Simulation summary

compound  space group  system  functional  remark  result
Al(110) slab, initially bare, with O surface coverage of 13.3 atoms per square nanometre  -  reaction H2O(g) → O(surface) + H2(g), surface unit cell of 0.90 nm²  rev-vdW-DF2//r2SCAN+rVV10  r2SCAN+rVV10 missed its lab check; a rebuilt layer, which a real surface needn't reach  integral reaction energy at this coverage, averaged from zero coverage -2.36 eV
formation of C* and O* from CO* on Rh(111) already covered by 6.0 CO per nm²  -  1.01 nm² surface supercell  rev-vdW-DF2  not checked against measurements  ΔEr (each adsorbed species calculated separately) 1.35 eV
V_O near the SiO₂/GaN(1-100) interface  -  d = 0.7 Å from interface 2 into a-SiO₂, first shell 1 Ga / 1 Si  DFT-HSE06  one site in one model; not converged with the cell's size; this method missed its lab check; includes rebonding  offset ΔQ of the potential energy minima in the configuration coordinate diagram, +2/0 12.6 amu^½ Å
quartz (SiO₂)  P3₂21  H-As pair (Hᵢ–As_Si), defect charge +1, electron spin 1/2, point symmetry ~C1  PBEsol on HSE06 geometries  this charge is never the stable one  sum of As atomic spin populations 0.36 electrons; sum of H atomic spin populations 0.02 electrons; sum of O atomic spin populations 0.60 electrons; sum of Si atomic spin populations 0.01 electrons
gas-phase ligand exchange Ru(C2H5)Cp(CO)2 + Al(CH3)3 → Ru(CH3)Cp(CO)2 + Al(C2H5)(CH3)2  -  -  PBE0-D3(BJ)//ωB97X-D3(BJ)  not checked against measurements; a lower saddle may exist  TS enthalpy at 298 K relative to separated reactants (singlet pathway, step 1 of 2) 110.5 kJ mol⁻¹
CaRh₂Ge₂  I4/mmm  structure optimized with r2SCAN  LAK + Boltzmann transport with a constant mean free path  the same calculation in r2SCAN missed its lab check; the mean Hall coefficient's sign depends on the scattering that is assumed  low-field ordinary Hall constant at 295 K for a field applied along the a direction (positive if hole-like) 2.41 ×10⁻¹⁰ m³/C; ordinary weak-field Hall coefficient at 295 K with the field along the c axis (negative for electron-like carriers) -3.54 ×10⁻¹⁰ m³/C; directional mean of the ordinary Hall coefficient for ωcτ ≪ 1 at 295 K (RH < 0 for electrons) 0.431 ×10⁻¹⁰ m³/C
the gas-phase dissociative ionization e⁻ + Ta(O)Me2 → TaMe2 + O⁺ + 2 e⁻  -  -  ωB97M-V//ωB97X-D3(BJ)  not checked against measurements  thermochemical reaction threshold ΔE(0 K) 21.92 eV
amorphous InGaZnO₄ generated with a cooling rate of 270 K/ps  -  O atom (of those within 4 Å) whose 1s level changes most at an O vacancy (charge 0)  HSE06 ΔSCF on r2SCAN geometries  not checked against measurements; a learned potential made the glass; some sites may ionize in a larger cell; some sites aren't minima in HSE06; some sites include a lasting rearrangement of the glass  O 1s core-level shift (CLS) from the mean O 1s binding energy of the defect-free film, averaged over the 3 sites with 2 In and 2 Zn nearest neighbours -0.39 eV; O 1s ⟨ΔEb⟩ over the 4 sites with bonds to 3 In (zero at the mean O binding energy of the film without defects) -0.78 eV; average O 1s chemical shift for oxygen bonded to 1 In, 1 Ga and 1 Zn (3 sites, relative to the mean oxygen binding energy in the defect-free film) 0.18 eV
amorphous HfO₂ with 6.7×10¹⁴ OH/cm²  -  reaction O-[C3H7Cl2Si]* + Hf(NMe2)4 → O-Hf(NMe2)3* + [C3H7Cl2Si]NMe2* (Hf(NMe2)4 = tetrakis(dimethylamido)hafnium) at a full inhibitor layer of trichloro(propyl)silane (bound by Si(nPr)Cl3 + H* → SiC3H7Cl2* + HCl; 2.5 per nm²), less one molecule per cell,, 1.19 nm² supercell, gas pressure 10 Pa  transition-state theory on r2SCAN+rVV10  not checked against measurements; a by-product's leaving isn't counted; a higher saddle may lie on the way; an unconfirmed saddle; one patch of a glass that a learned potential made; the product can fall back, so it assumes a further step that takes 1 s; with estimated vibrations  log10 of the net rate per site in s⁻¹ at 150 °C, ignoring competing reactions -12.0; log10 of the net rate per site in s⁻¹ at 250 °C, ignoring competing reactions -13.7; log10 of the net rate per site in s⁻¹ at 350 °C, ignoring competing reactions -14.8
amorphous Al₂O₃ layer contacted on both sides by W(110)  -  O atom (bonded to 1 Al at 1.83 Å and 2 W at 2.02 to 2.08 Å; 1.5 Å into the amorphous Al2O3 from the electrode's outer plane) in a stack  r2SCAN ΔSCF  atoms' shifts narrowly missed their lab check; one small model of the interface; the stack has a lower, rebuilt form; the shift's zero is unsure by a few tenths of an eV  core-level shift (CLS) of O 1s from its mean binding energy in amorphous Al₂O₃ between 3 and 5.5 Å from the metal -1.38 eV
gas-phase dissociative electron attachment e⁻ + AlH2(NEt2) → AlH2⁻ + NEt2  -  -  r2SCAN-D4//ωB97X-D3(BJ)  not checked against measurements  thermochemical reaction threshold ΔE(0 K) 2.77 eV
4H-SiC(0001) slab with every top-layer silicon atom terminated by one OH group  -  reaction O-H* + RuO4 → O-RuO3(OH)*, 0.98 nm² supercell, gas pressure 10 Pa  transition-state theory on r2SCAN+rVV10  this method missed its lab check on sticking probabilities; a higher saddle may lie on the way; an electron probably moves on adsorption; on the hexagonally stacked one of this polytype's two terraces; the path was followed in a higher electronic state; the product can fall back, so it assumes a further step that takes 1 s  log10 of the net rate per site in s⁻¹ at 150 °C, ignoring competing reactions -22.0; log10 of the net rate per site in s⁻¹ at 250 °C, ignoring competing reactions -20.2; log10 of the net rate per site in s⁻¹ at 350 °C, ignoring competing reactions -19.0; log10 of the net rate per site in s⁻¹ at 450 °C, ignoring competing reactions -18.1
an O vacancy with added F near the interface of amorphous HfO2 on amorphous In3GaZn2O8  -  0.5 Å into the amorphous In3GaZn2O8 from interface 1  HISS  one site in one model; shallow levels aren't counted  stable charge state across the a-In₃GaZn₂O₈ band gap 1 e
an isolated pair of neutral Co and Zn atoms  -  lowest electronic state found, classical scattering by the repulsive part of the potential, by centre-of-mass energy  scalar-relativistic ωB97M-V  not checked against measurements  momentum-transfer cross section at 100 eV 3.48 Å²; momentum-transfer cross section at 300 eV 2.15 Å²; momentum-transfer cross section at 1000 eV 1.12 Å²; momentum-transfer cross section at 3000 eV 0.582 Å²
Si₂N₂O glass  -  reaction Si-O + HBr → Si-Br + H-O of one molecule with one Si-O bond, representative scissile bond of 1.63 Å, attacked Si center bearing 2 O and 2 N, departing O 2-fold coordinated by Si with a bond angle of 135°  PBE0-D3(BJ) on r2SCAN+rVV10 geometries  not checked against measurements; a learned potential made the glass  pre-reaction complex (PRC) formation energy from the free gas molecule and the empty glass host 2.98 eV
SiCl₃N(CH₃)₂(ads) → N(CH₃)₂(ads) + SiCl₃(ads) on RhSi(011) with Si termination, MnP structure type, axes b < a < c  -  -  RPBE//rev-vdW-DF2  further bonds break past the saddle; the reactant is unbound in this method, so this means little  Ea from the adsorbed reactant 0.72 eV
GaMe3 adsorbed on Ge(100)-(2×1), with one H on each dimer atom  -  coverage 0.78 per nm², intact  r2SCAN+rVV10  at best metastable, as a reacted form is lower in r2SCAN+rVV10  distortion energy of the surface on adsorption 0.02 eV; ΔE_def of the adsorbate 0.03 eV; adsorbate-slab interaction energy, excluding deformation energies -0.57 eV; non-local dispersion part of the adsorption energy -0.32 eV
6-cation-layer unsupported (112) slab of anatase TiO₂ (space group I41/amd)  -  HF adsorbed on both faces, 1 per 29 Å² on each  one-shot HSE06 on r2SCAN+rVV10 orbitals and geometries  not checked against measurements; these methods wrongly put other TiO2 phases below rutile  energy above the bulk rutile polymorph (P42/mnm) plus free HF at 0 K -68.5 meV per cation; excess energy of the underlying bulk polymorph over bulk rutile (P42/mnm) -90.5 meV per cation
Cl at the coincidence interface of Mo(110) with Ta-terminated WC-type TaN(0001)  -  one solute atom per 1.05 nm², matched at 15:14 surface cells, rotated by 0.4°, TaN strained by 1.4% and -0.7%  RPBE  the same calculation in r2SCAN missed its lab check; an idealized interface, with no sites tried inside the TaN  Rice-Wang change in cleavage work per impurity atom (negative when embrittling), impurity left on the TaN side of the cleaved interface -6.18 eV
the aqueous cleavage of the Si-O bond of SiF3-OSiH3 (a cluster model of SiO2) by H2PO4⁻  -  3 further explicit waters, etchant at 1 mol/L, associative path  ωB97M-V/C-PCM//B3LYP-D4  this method missed its lab check; in ωB97M-V/SMD it lies below a neighboring minimum, so is no barrier from that side  fourth transition-state free energy with respect to infinitely separated reactants (hydrogen transfer, 25 °C) -11.9 kJ mol⁻¹
t-phase ZrO₂ (space group P42/nmc) with 12.5 cation% Te  -  stress-free, Zr₂₈Te₄O₆₄ SQS supercell, one configuration  r2SCAN+rVV10  the tetragonal cell is distorted, and is tetragonal only on average  mass per unit volume 6.123 g/cm^3
single Li atom on freestanding monolayer 1H-WS₂ with one W and three adjacent S atoms removed from the upper face  -  -  RPBE on r2SCAN+rVV10 geometries  not checked against measurements; leaving the opening costs more  energy barrier for penetration through the sheet from above, measured from the landing site 0.20 eV; through-sheet diffusion barrier from below, starting at the landing site 0.26 eV
pair of neutral Ru and Ir atoms in vacuum  -  state: lowest found, energy reference: free atoms  scalar-relativistic PBE0  not checked against measurements; lacks spin-orbit coupling, which matters here  interaction potential at an internuclear distance of 1.8 Å -0.002 eV; interaction potential at an internuclear distance of 2 Å -2.396 eV
zinc-blende GaAs  -  H-vacancy pair (Hᵢ–V_As), charge +1, spin 1/2, about Cs symmetry, nucleus: As with 4 Ga at 2.45 Å, 6.22 Å from the atom with the most spin  DD-PBE0 on HSE06 geometries  this charge is never the stable one  Voronoi spin population of the atom 0.017 electrons